Calculated properties

We ran transition-state theory on r²SCAN+rVV10 (no better than guessing on published processes) on the initial uptake of bis(ethylbenzene)molybdenum after the inhibitor aniline (100 Pa; a full layer wherever it stays) on clean W(110) vs. a-Si3N4 bearing 4.3 NH2/nm² and 4.3 NH/nm² (precursor at 10 Pa) (remark: this method missed its lab check on sticking probabilities; first steps on ideal surfaces, not a film's selectivity; one patch of a glass that a learned potential made; the slab has a lower form; this approach missed its lab check on selectivity; uptake on Si3N4 is rough; uptake on W(110) may be too high) and found that its orders of magnitude by which uptake on W(110) is faster than on Si3N4 at 150 °C is 18.2, its orders of magnitude by which uptake on W(110) is faster than on Si3N4 at 250 °C is 16.1 and its orders of magnitude by which uptake on W(110) is faster than on Si3N4 at 350 °C is 14.6.